First-principles data

compound & symmetry & case & method & remark & result \\
\hline
amorphous TiO2 with 4.1 OH per nm² & - & reaction O-H* + Hf(NMe2)4 → O-Hf(NMe2)3* + HNMe2 (Hf(NMe2)4 = tetrakis(dimethylamido)hafnium) at a full inhibitor layer of aniline (bound by aniline + OH* → C6H6N* + H2O; 2.7 per nm²), 1.46 nm² cell & r2SCAN+rVV10 & one patch of a glass that a learned potential made & Bader charge on the reacting O atom in the transition state -1.20 e; Bader charge on the reacting H atom in the transition state 0.57 e; Bader charge on the reacting Hf atom in the transition state 2.52 e; Bader charge on the reacting N atom in the transition state -1.25 e \\
gas-phase reaction TiCp(OMe)3 + SiH4 → TiCpH(OMe)2 + SiH3(OMe) & - & - & r2SCAN-D4//PBE0-D3(BJ) & not checked against measurements & enthalpy change of the reaction at 298 K 52.9 kJ mol⁻¹ \\
bixbyite In2O3 & Ia-3, no. 206 & pair made of a substitutional germanium impurity at the indium site and a substitutional nitrogen impurity at the oxygen site, charge +1, spin 1/2, on the In site with 6 O at a mean 2.18 Å, about C1 symmetry, nucleus: In with 5 O at 2.13 to 2.32 Å and 1 N at 2.25 Å, 2.25 Å from the atom with the most spin & HSE06 & this charge is never the stable one; the isotropic part lacks core polarization & A_iso(¹¹⁵In) -148 MHz; ¹¹⁵In dipolar hyperfine coupling T (A∥ = A_iso + 2T) -3.42 MHz \\
YF3(010) & - & reaction Y(acac)2* + F* + Hacac(g) → Y(acac)3* + HF(g) at a top Y atom (originally bonded to 8 F), 1.66 nm² cell & ωB97M-V//r2SCAN+rVV10 & not checked against measurements; a state may be metastable & ΔE_uptake of the ligand 0.29 eV \\
bare Ru(0001) & - & tetrakis(dimethylamido)hafnium adsorbed on a full inhibitor layer of 1,2,4-triazole (bound by triazole → C2H3N3*; 3.8 per nm²), less one molecule per cell,, 1.57 nm² cell & optB88-vdW//r2SCAN+rVV10 & not checked against measurements; it binds more strongly between the inhibitors & adsorption energy for molecular (undissociated) adsorption, negative if favourable -1.15 eV \\
reaction [MoO(H2O)5]²⁺ ⇌ [Mo(OH)3(H2O)3]⁺ + H⁺ in aqueous solution & - & - & ωB97M-V/SMD//B3LYP-D4 with no outer waters and a literature proton hydration energy & this method missed its lab check; the method's mean absolute error on like measurements is 4.1 log units & pK_a at 25 °C 0.6; ΔG°_rxn(25 °C) 3.6 kJ mol⁻¹ \\
In-Ga-Zn oxide (amorphous, 3:1:2 metal atomic ratio) & - & O atom (bonded to 3 In and 1 Zn at 1.98 to 2.24 Å), defect-free, quenched sample 2 & HSE06 on r2SCAN geometries & such values missed their lab check; a learned potential made the glass & C_Q (e²qQ/h) of ¹⁷O 2.37 MHz \\
the reaction Al(CH3)I2* → Al(CH3)I* + I* on Mo(110) & - & - & harmonic transition-state theory on RPBE//rev-vdW-DF2 & the path may not begin at the reactant's pose & log10 of the reactive sticking probability at 300 °C -5.2 \\
(Ca, Zr)-codoped w-AlN with Ca on 16.7% and Zr on 16.7% of cation sites & - & (0001) film at +1% biaxial strain, one quasi-random Al32Ca8Zr8N48 cell, single domain & r²SCAN & not checked against measurements & second-order elastic constant C11 259 GPa; second-order elastic constant C12 123 GPa; second-order elastic constant C13 109 GPa; second-order elastic constant C33 203 GPa; second-order elastic constant C44 86 GPa \\
gas-phase dissociative electron attachment e⁻ + IrCp(py) → IrCp⁻ + pyridine & - & py: pyridine & r2SCAN-D4//ωB97X-D3(BJ) & not checked against measurements & reaction threshold energy from thermochemistry at 0 K 2.33 eV \\
gaseous Sn(OtBu)3⁻ & - & singlet, anion of: tris(tert-butoxo)tin & ωB97X-D3(BJ) & - & charge on the Sn atom from Hirshfeld population analysis (HPA) 0.29 e; least positive Hirshfeld charge on one tert-butoxo ligand -0.46 e; most positive Hirshfeld charge on one tert-butoxo ligand -0.41 e \\
Ne + Ti system (two neutral atoms in free space) & - & lowest electronic state found, head-on collision, by centre-of-mass energy & scalar-relativistic r2SCAN & not checked against measurements & r_min at 300 eV 0.589 angstrom; r_min at 1000 eV 0.3975 angstrom; r_min at 3000 eV 0.2441 angstrom \\
CsCl-type NiAl(110) / Si-terminated fluorite CoSi2(111) junction & - & listed from the bottom up, strained by up to 2.8%, each crystal's close-packed rows turned from the last one's by 9° & r²SCAN & an idealized interface & net Bader charge per unit area of the lower NiAl 3.2 e/nm²; net Bader charge per unit area of the upper CoSi2 -3.2 e/nm² \\
Ir & Fm-3m, no. 225 & isolated [111] nanowire with a diameter of 0.57 nm, made, 12 atoms per repeat & RPBE on rescaled r2SCAN geometries & this method missed its lab check on elements' work functions & workfunction ϕ 4.89 eV \\
inward migration of nitrogen at the aluminum-terminated θ-CuAl2(001) surface & - & 1.4 N atoms/nm², from its most stable site on the surface to that up to 2.15 Å deep & BEEF-vdW on rescaled rev-vdW-DF2 geometries & not checked against measurements & zero-point-exclusive overall barrier height 1.58 eV \\
amorphous SiO2 with 4.1 OH/nm² & - & reaction Ru(tmm)(CO)3 → Ru(tmm)(CO)2* + CO (Ru(tmm)(CO)3 = tricarbonyl(trimethylenemethane)ruthenium) at a full inhibitor layer of (tert-butyl)(dimethylamino)dimethylsilane (bound by SiMe2(tBu)(NMe2) + H* → SiC6H15* + C2H7N; 2.1 per nm²), 1.45 nm² cell, gas at 10 Pa & transition-state theory on r2SCAN+rVV10 & not checked against measurements; from a constrained structure, not a true saddle; one patch of a glass that a learned potential made; the slab has a lower form; with estimated vibrations & Arrhenius activation energy of the surface reaction starting from the adsorbed state at 250 °C 2.17 eV; log₁₀ of the Arrhenius prefactor for the surface reaction starting from the adsorbed state, in s⁻¹, at 250 °C 11.9; log10 of the forward rate constant from the adsorbed state (s⁻¹) at 250 °C -9.0; decadic logarithm of the reverse reaction rate constant, k in s⁻¹, at 250 °C 12.6; log10 of the reactive uptake coefficient at 250 °C -21.3 \\
fully OH-capped Si(111) (1:1 ratio of OH to top-layer Si) & - & etch step (*Si)3Si(OH) + HBr(g) → (*Si)3SiBr + H2O(g) (HBr replacing OH), 1.15 nm² cell & RPBE//r2SCAN+rVV10 & not checked against measurements & reaction energy from separated reactants to separated products -0.18 eV; adsorbed product complex energy with respect to the isolated reactants 0.19 eV; E_des of the gaseous product -0.37 eV \\
a 3-atom Pd cluster on bare GaN(10-10) & - & lowest form found, unreacted with the surface & r2SCAN+rVV10 & this method missed its lab check; this method wrongly makes the bulk metal magnetic & formation energy per metal atom (reference: bulk metal) 1.15 eV \\
the reaction Mo(N(CH3)2)2* + H* → Mo(N(CH3)2)* + HN(CH3)2* on Si-terminated tetragonal MoSi2(112) & - & - & harmonic transition-state theory on r2SCAN+rVV10//rev-vdW-DF2 & the same calculation in rev-vdW-DF2 missed its lab check on barriers & log10 of the forward rate constant in site⁻¹ s⁻¹ at 200 °C and unit coverages -6.4; log10 of the forward rate constant in site⁻¹ s⁻¹ at 300 °C and unit coverages -3.0; log10 of the forward rate constant in site⁻¹ s⁻¹ at 400 °C and unit coverages -0.6; base-10 logarithm of the per-site reverse rate constant in s⁻¹ at 300 °C and unit coverages 3.4 \\
gas-phase dissociation nBuSH → CH2CH2SH + C2H5 & - & parent molecule: 1-butanethiol & PBE0-D3(BJ)//ωB97X-D3(BJ) & not checked against measurements & bond dissociation energy (BDE) at 0 K 3.55 eV \\
amorphous Ga-Zn oxide (Ga:Zn = 5:1) & - & O atom (bonded to 3 Ga; 2.83 Å from the defect) at an O vacancy holding one H (charge -1; as H on metal; the missing O was bonded to 3 Ga; nearest metals Ga at 1.6 Å, Ga at 1.8 Å, Ga at 2.1 Å, Ga at 3.4 Å and Ga at 3.4 Å) & r²SCAN & not checked against measurements; a learned potential made the glass; metals trap two of the electrons, and in HSE06 such forms are almost never as stable as charge +1; without the cell's charged background, about 0.2 eV higher per unit of positive charge; with the core hole its sign may differ & initial-state oxygen 1s core-electron binding energy minus its mean value in the film without defects -0.46 eV; O 1s BE shift (initial state only, same atom, defective minus pristine) -0.02 eV \\
Ti3AlC2 MAX phase & - & r2SCAN structure & PBEsol + Boltzmann transport with a constant mean free path & not checked against measurements & orbital magnetoresistance with the field perpendicular to the current (three-axis average, field × mean free path = 100 T nm) 2.8 %; orbital magnetoresistance with the field perpendicular to the current (three-axis average, field × mean free path = 1000 T nm) 58 %; orbital contribution to the longitudinal magnetoresistance at Bλ = 100 T nm, averaged over x, y and z 1.3 %; orbital contribution to the longitudinal magnetoresistance at Bλ = 1000 T nm, averaged over x, y and z 18 % \\
the third transition state in the aqueous cleavage of the Si-O bond of Si(CH3)(OH)2-OH (a cluster model of a low-k organosilicate) by HF2⁻ & - & 3 further explicit waters, etchant at 1 mol/L, associative path; at this point: Si-O breaks & ωB97M-V/SMD//B3LYP-D4 & - & Si-O Wiberg bond order (bond to the leaving group) 0.22; intrinsic atomic orbital partial charge on the central silicon atom 1.84 e; IAO-derived partial atomic charge on the O being displaced -0.76 e \\
Cl on O's site in amorphous In-Ga-Zn oxide (In:Ga:Zn = 2:3:1) & - & at an O site originally bonded to Ga at 1.84 Å, Ga at 1.85 Å, In at 2.16 Å, Fermi level at the conduction band minimum, against ½Cl2 and ½O2 & r²SCAN & a learned potential made the glass; not checked against measurements; one site in one model; the ion has left its site, so it's more like an interstitial near a neutral vacancy & E_form, charge state -1 3.01 eV \\